Crystal  Symmetry  System  Theory  Remark  Result
tetragonal ordered In0.5Al0.5P  No. 115  interstitial Ar atom  r²SCAN with HSE06 band edges  the carriers may be the host's own; a lower state may be missing  zero-phonon energy for electron capture at a centre of charge +2 1.65 eV; structural relaxation energy after a defect of charge +2 captures an electron 0.83 eV; average phonon energy for electron capture in charge state +2 18 meV; lower limit of the Huang-Rhys parameter for electron capture at q = +2 45.2; classical barrier height Eb for radiationless electron capture at defect charge +2 0.20 eV; emission FWHM at 300 K for electron capture in charge state +2 0.50 eV
Zn2SnO4  P4122  interstitial Mo  r²SCAN with HSE06 band edges  a lower state may be missing; the guest may have taken a host atom's site; an unsure finite-size correction  ZPL for capture of a valence-band hole (initial charge state +3) 1.82 eV; reorganization energy for hole capture by the q = +3 defect 0.79 eV; average phonon energy for hole capture in charge state +3 64 meV; lower bound on the HR factor for hole capture at charge +3 12.4; classical nonradiative hole-trapping barrier (defect charge +3 before capture) 0.34 eV; emission linewidth at 300 K for hole capture by the +3 charge state 0.58 eV
Aurivillius-phase SrBi2Ta2O9  Cmc21  Ce on Sr's site  DFT-HSE06  not checked against measurements  zero-phonon energy for electron capture at a centre of charge +2 2.14 eV; structural relaxation energy after a defect of charge +2 captures an electron 1.13 eV; average phonon energy for electron capture in charge state +2 65 meV; lower limit of the Huang-Rhys parameter for electron capture at q = +2 17.4; classical barrier height Eb for radiationless electron capture at defect charge +2 0.23 eV; peak emission energy Eem for electron capture at charge +2 (if radiative) 1.01 eV
ordered Hf0.5Zr0.5O2  No. 4  Li dopant on a Hf site, an ordered alloy  r²SCAN with HSE06 band edges  -  zero-phonon energy for electron capture at a centre of charge -1 3.88 eV; structural relaxation energy after a defect of charge -1 captures an electron 3.58 eV; classical barrier height Eb for radiationless electron capture at defect charge -1 0.01 eV
cubic ordered In0.25Al0.75As  No. 215  interstitial Fe atom, an ordered alloy  DFT-HSE06  a lower state may be missing; this method missed its lab check on levels  zero-phonon energy for electron capture at a centre of charge +2 1.47 eV; structural relaxation energy after a defect of charge +2 captures an electron 0.14 eV; average phonon energy for electron capture in charge state +2 30 meV; classical barrier height Eb for radiationless electron capture at defect charge +2 3.07 eV; peak emission energy Eem for electron capture at charge +2 (if radiative) 1.32 eV; emission FWHM at 300 K for electron capture in charge state +2 0.21 eV
Al2SbAs  P-4m2  Ba on Al's site, an ordered alloy  r²SCAN+rVV10 with HSE06 band edges  this method missed its lab check on levels  ZPL for capture of a valence-band hole (initial charge state -1) 0.67 eV
tetragonal ordered Ga0.5Al0.5Sb  No. 115  Mo dopant on an Al site, an ordered alloy  DFT-HSE06  -  zero-phonon energy for electron capture at a centre of charge +1 0.60 eV; structural relaxation energy after a defect of charge +1 captures an electron 0.17 eV; average phonon energy for electron capture in charge state +1 17 meV; lower limit of the Huang-Rhys parameter for electron capture at q = +1 10.0; classical barrier height Eb for radiationless electron capture at defect charge +1 0.27 eV; peak emission energy Eem for electron capture at charge +1 (if radiative) 0.43 eV
tetragonal BaTiO3  No. 99  Ir dopant on a Ba site  r²SCAN with HSE06 band edges  the perfect host is probably unstable at 0 K; a charge may not be stable  zero-phonon energy for electron capture at a centre of charge +2 1.94 eV; structural relaxation energy after a defect of charge +2 captures an electron 0.78 eV; average phonon energy for electron capture in charge state +2 65 meV; lower limit of the Huang-Rhys parameter for electron capture at q = +2 12.0; classical barrier height Eb for radiationless electron capture at defect charge +2 0.43 eV; emission FWHM at 300 K for electron capture in charge state +2 0.57 eV
rhombohedral Bi2Te3  -  Ti dopant on a Bi site  r²SCAN+rVV10 with HSE06 band edges  this method missed its lab check on levels  ZPL for capture of a valence-band hole (initial charge state 0) 0.52 eV; reorganization energy for hole capture by the q = 0 defect 0.13 eV; emission linewidth at 300 K for hole capture by the 0 charge state 0.19 eV
ceria (CeO2)  No. 225  Bi dopant on a Ce site  r²SCAN with HSE06 band edges  this method missed its lab check on levels  zero-phonon energy for electron capture at a centre of charge +1 2.19 eV; structural relaxation energy after a defect of charge +1 captures an electron 0.53 eV; average phonon energy for electron capture in charge state +1 56 meV; lower limit of the Huang-Rhys parameter for electron capture at q = +1 9.5; classical barrier height Eb for radiationless electron capture at defect charge +1 1.30 eV; emission FWHM at 300 K for electron capture in charge state +1 0.46 eV
anosovite-type Ta3N5  -  Ca dopant on a Ta site, on the 4c site with 6 N neighbours at a mean 2.08 Å  r²SCAN with HSE06 band edges  a lower state may be missing; not converged with the cell's size  zero-phonon energy for electron capture at a centre of charge +1 1.35 eV; structural relaxation energy after a defect of charge +1 captures an electron 0.63 eV; average phonon energy for electron capture in charge state +1 88 meV; classical barrier height Eb for radiationless electron capture at defect charge +1 0.20 eV; emission FWHM at 300 K for electron capture in charge state +1 0.57 eV
cubic ordered ZnSe0.25S0.75  No. 215  interstitial Ti atom, an ordered alloy  r²SCAN with HSE06 band edges  a lower state may be missing  ZPL for capture of a valence-band hole (initial charge state +1) 1.71 eV; reorganization energy for hole capture by the q = +1 defect 0.30 eV; average phonon energy for hole capture in charge state +1 31 meV; lower bound on the HR factor for hole capture at charge +1 9.6; classical nonradiative hole-trapping barrier (defect charge +1 before capture) 1.70 eV; emission linewidth at 300 K for hole capture by the +1 charge state 0.31 eV